When 1T-titanium diselenide (under 2 GPa pressure) is calculated with PBE+D3(BJ), the resistivity times mean free path, ρλ (in the basal plane) is 21.86 10⁻¹⁶ Ω m² and the resistivity times mean free path, ρλ (along c) is 44.80 10⁻¹⁶ Ω m². We ran PBEsol on MoTaC2 (P-3m1) and found that its resistivity times mean free path, ρλ (in the basal plane) is 8.836 10⁻¹⁶ Ω m² and its resistivity times mean free path, ρλ (along c) is 9.141 10⁻¹⁶ Ω m². When TiNbC (R3m) is calculated with PBEsol, the resistivity times mean free path, ρλ (in the basal plane) is 11.27 10⁻¹⁶ Ω m² and the resistivity times mean free path, ρλ (along c) is 8.111 10⁻¹⁶ Ω m². When TiWRuAg (P4mm, tetragonal) (at the lattice parameters of TiWRuCu) is calculated with PBE, the resistivity times mean free path, ρλ (in the basal plane) is 11.72 10⁻¹⁶ Ω m² and the resistivity times mean free path, ρλ (along c) is 32.58 10⁻¹⁶ Ω m².